DFT results

compound	symmetry	method	result
BaBe2(BO3)2	Fddd, no. 70	r²SCAN	square root of the per-axis mean-square displacement (MSD) of Ba at 298 K 0.092 Å; square root of the per-axis mean-square displacement (MSD) of Be at 298 K 0.084 Å; square root of the per-axis mean-square displacement (MSD) of B at 298 K 0.078 Å; square root of the per-axis mean-square displacement (MSD) of O at 298 K 0.095 Å
BaSr2CoO5	I4/mcm, no. 140	r2SCAN+U	square root of the per-axis mean-square displacement (MSD) of Ba at 298 K 0.088 Å; square root of the per-axis mean-square displacement (MSD) of Sr at 298 K 0.081 Å; square root of the per-axis mean-square displacement (MSD) of Co at 298 K 0.070 Å; square root of the per-axis mean-square displacement (MSD) of O at 298 K 0.107 Å
Lu2S3	R-3c	r²SCAN	square root of the per-axis mean-square displacement (MSD) of Lu at 298 K 0.086 Å; square root of the per-axis mean-square displacement (MSD) of S at 298 K 0.093 Å
SrCaY4S8	R3m, no. 160	r2SCAN+rVV10	square root of the per-axis mean-square displacement (MSD) of Sr at 298 K 0.119 Å; square root of the per-axis mean-square displacement (MSD) of Ca at 298 K 0.113 Å; square root of the per-axis mean-square displacement (MSD) of Y at 298 K 0.105 Å; square root of the per-axis mean-square displacement (MSD) of S at 298 K 0.112 Å
CsAlSiO4	Pna21	r²SCAN	square root of the per-axis mean-square displacement (MSD) of Cs at 298 K 0.136 Å; square root of the per-axis mean-square displacement (MSD) of Al at 298 K 0.081 Å; square root of the per-axis mean-square displacement (MSD) of Si at 298 K 0.079 Å; square root of the per-axis mean-square displacement (MSD) of O at 298 K 0.121 Å
Ba2SrSb2	P-3m1, no. 164	r2SCAN+rVV10	square root of the per-axis mean-square displacement (MSD) of Ba at 298 K 0.131 Å; square root of the per-axis mean-square displacement (MSD) of Sr at 298 K 0.151 Å; square root of the per-axis mean-square displacement (MSD) of Sb at 298 K 0.122 Å
Ca3Se2S	P-3m1	r2SCAN+rVV10	square root of the per-axis mean-square displacement (MSD) of Ca at 298 K 0.092 Å; square root of the per-axis mean-square displacement (MSD) of Se at 298 K 0.087 Å; square root of the per-axis mean-square displacement (MSD) of S at 298 K 0.089 Å
LiU3O8	Amm2, no. 38	r2SCAN+U	square root of the per-axis mean-square displacement (MSD) of Li at 298 K 0.112 Å; square root of the per-axis mean-square displacement (MSD) of U at 298 K 0.060 Å; square root of the per-axis mean-square displacement (MSD) of O at 298 K 0.098 Å
SrGd2O4	Pnma	r²SCAN	square root of the per-axis mean-square displacement (MSD) of Sr at 298 K 0.084 Å; square root of the per-axis mean-square displacement (MSD) of Gd at 298 K 0.068 Å; square root of the per-axis mean-square displacement (MSD) of O at 298 K 0.087 Å
BiSc2IrO8	Cmmm, no. 65	r²SCAN	square root of the per-axis mean-square displacement (MSD) of Bi at 298 K 0.061 Å; square root of the per-axis mean-square displacement (MSD) of Sc at 298 K 0.067 Å; square root of the per-axis mean-square displacement (MSD) of Ir at 298 K 0.051 Å; square root of the per-axis mean-square displacement (MSD) of O at 298 K 0.080 Å
MgHg2CdTe4	I-42m, no. 121	r2SCAN+rVV10	square root of the per-axis mean-square displacement (MSD) of Mg at 298 K 0.153 Å; square root of the per-axis mean-square displacement (MSD) of Hg at 298 K 0.196 Å; square root of the per-axis mean-square displacement (MSD) of Cd at 298 K 0.165 Å; square root of the per-axis mean-square displacement (MSD) of Te at 298 K 0.144 Å
BaHBr	P4/nmm, no. 129	r2SCAN+rVV10	square root of the per-axis mean-square displacement (MSD) of Ba at 298 K 0.106 Å; square root of the per-axis mean-square displacement (MSD) of H at 298 K 0.168 Å; square root of the per-axis mean-square displacement (MSD) of Br at 298 K 0.123 Å
Sc2Ni2Sn	P4/mbm, no. 127	r²SCAN	square root of the per-axis mean-square displacement (MSD) of Sc at 298 K 0.085 Å; square root of the per-axis mean-square displacement (MSD) of Ni at 298 K 0.096 Å; square root of the per-axis mean-square displacement (MSD) of Sn at 298 K 0.081 Å
WGe2	I4/mmm, no. 139	r²SCAN	square root of the per-axis mean-square displacement (MSD) of W at 298 K 0.052 Å; square root of the per-axis mean-square displacement (MSD) of Ge at 298 K 0.061 Å
Ca5FeO6	C2/m, no. 12	r2SCAN+U	square root of the per-axis mean-square displacement (MSD) of Ca at 298 K 0.070 Å; square root of the per-axis mean-square displacement (MSD) of Fe at 298 K 0.087 Å; square root of the per-axis mean-square displacement (MSD) of O at 298 K 0.079 Å
V3GaC2	P63/mmc	r²SCAN	square root of the per-axis mean-square displacement (MSD) of V at 298 K 0.051 Å; square root of the per-axis mean-square displacement (MSD) of Ga at 298 K 0.076 Å; square root of the per-axis mean-square displacement (MSD) of C at 298 K 0.057 Å
ThAgPO	P4/nmm	r²SCAN	square root of the per-axis mean-square displacement (MSD) of Th at 298 K 0.068 Å; square root of the per-axis mean-square displacement (MSD) of Ag at 298 K 0.104 Å; square root of the per-axis mean-square displacement (MSD) of P at 298 K 0.079 Å; square root of the per-axis mean-square displacement (MSD) of O at 298 K 0.078 Å
PtS	P4_2/m, no. 84	r²SCAN	square root of the per-axis mean-square displacement (MSD) of Pt at 298 K 0.064 Å; square root of the per-axis mean-square displacement (MSD) of S at 298 K 0.065 Å
BiCoIrO6	P4_2nm, no. 102	r2SCAN+U	square root of the per-axis mean-square displacement (MSD) of Bi at 298 K 0.061 Å; square root of the per-axis mean-square displacement (MSD) of Co at 298 K 0.067 Å; square root of the per-axis mean-square displacement (MSD) of Ir at 298 K 0.052 Å; square root of the per-axis mean-square displacement (MSD) of O at 298 K 0.082 Å
SrAl2As2	R-3m, no. 166	r2SCAN+rVV10	square root of the per-axis mean-square displacement (MSD) of Sr at 298 K 0.093 Å; square root of the per-axis mean-square displacement (MSD) of Al at 298 K 0.092 Å; square root of the per-axis mean-square displacement (MSD) of As at 298 K 0.085 Å
MnInCrO4	Imma, no. 74	r2SCAN+U	square root of the per-axis mean-square displacement (MSD) of Mn at 298 K 0.076 Å; square root of the per-axis mean-square displacement (MSD) of In at 298 K 0.067 Å; square root of the per-axis mean-square displacement (MSD) of Cr at 298 K 0.061 Å; square root of the per-axis mean-square displacement (MSD) of O at 298 K 0.073 Å
Ca3MgTe4	P4/mmm, no. 123	r2SCAN+rVV10	square root of the per-axis mean-square displacement (MSD) of Ca at 298 K 0.108 Å; square root of the per-axis mean-square displacement (MSD) of Mg at 298 K 0.214 Å; square root of the per-axis mean-square displacement (MSD) of Te at 298 K 0.107 Å
ZnMn2O6	P-31m, no. 162	r2SCAN+U	square root of the per-axis mean-square displacement (MSD) of Zn at 298 K 0.085 Å; square root of the per-axis mean-square displacement (MSD) of Mn at 298 K 0.072 Å; square root of the per-axis mean-square displacement (MSD) of O at 298 K 0.085 Å
Ba5Ti2N6	P-1, no. 2	r²SCAN	square root of the per-axis mean-square displacement (MSD) of Ba at 298 K 0.101 Å; square root of the per-axis mean-square displacement (MSD) of Ti at 298 K 0.076 Å; square root of the per-axis mean-square displacement (MSD) of N at 298 K 0.116 Å
Fe3Pd5	Cmmm	r²SCAN	square root of the per-axis mean-square displacement (MSD) of Fe at 298 K 0.087 Å; square root of the per-axis mean-square displacement (MSD) of Pd at 298 K 0.076 Å
Ba3Zr2S7	P42/mnm	r2SCAN+rVV10	square root of the per-axis mean-square displacement (MSD) of Ba at 298 K 0.130 Å; square root of the per-axis mean-square displacement (MSD) of Zr at 298 K 0.091 Å; square root of the per-axis mean-square displacement (MSD) of S at 298 K 0.134 Å
KLi3Fe(C2O4)3	C2/c, no. 15	r2SCAN+U	square root of the per-axis mean-square displacement (MSD) of K at 298 K 0.221 Å; square root of the per-axis mean-square displacement (MSD) of Li at 298 K 0.147 Å; square root of the per-axis mean-square displacement (MSD) of Fe at 298 K 0.123 Å; square root of the per-axis mean-square displacement (MSD) of C at 298 K 0.131 Å; square root of the per-axis mean-square displacement (MSD) of O at 298 K 0.148 Å
CaIn2O4	Pnma, no. 62	r²SCAN	square root of the per-axis mean-square displacement (MSD) of Ca at 298 K 0.083 Å; square root of the per-axis mean-square displacement (MSD) of In at 298 K 0.063 Å; square root of the per-axis mean-square displacement (MSD) of O at 298 K 0.081 Å
Y5Ge3	P6_3/mcm, no. 193	r²SCAN	square root of the per-axis mean-square displacement (MSD) of Y at 298 K 0.087 Å; square root of the per-axis mean-square displacement (MSD) of Ge at 298 K 0.086 Å
InS	R3m	r2SCAN+rVV10	square root of the per-axis mean-square displacement (MSD) of In at 298 K 0.118 Å; square root of the per-axis mean-square displacement (MSD) of S at 298 K 0.114 Å
LaAsO3	P2_1/m, no. 11	r²SCAN	square root of the per-axis mean-square displacement (MSD) of La at 298 K 0.080 Å; square root of the per-axis mean-square displacement (MSD) of As at 298 K 0.074 Å; square root of the per-axis mean-square displacement (MSD) of O at 298 K 0.103 Å
Ba2ZrTe2S2	I4/mmm, no. 139	r2SCAN+rVV10	square root of the per-axis mean-square displacement (MSD) of Ba at 298 K 0.111 Å; square root of the per-axis mean-square displacement (MSD) of Zr at 298 K 0.091 Å; square root of the per-axis mean-square displacement (MSD) of Te at 298 K 0.110 Å; square root of the per-axis mean-square displacement (MSD) of S at 298 K 0.111 Å